crystal & system & theory & remark & initial-state O 1s binding-energy shift (relative to its element's mean in the defect-free film) [eV] & initial-state O 1s binding-energy shift (relative to the same atom without the defect) [eV] \\
\hline
melt-quenched amorphous InGaZnO$_{4}$ (quench rate 270 K/ps) & O atom (bonded to 1 In and 2 Ga; 2.20 Å from the defect) at an O vacancy (charge 0; the missing O was bonded to 2 In and 1 Ga; nearest metals In at 1.7 Å, In at 1.8 Å, Ga at 2.4 Å, Ga at 3.5 Å and In at 3.7 Å) & r2SCAN & not checked against measurements; a learned potential made the glass; includes a lasting rearrangement of the glass; with the core hole its sign may differ & 0.43 & 0.54 \\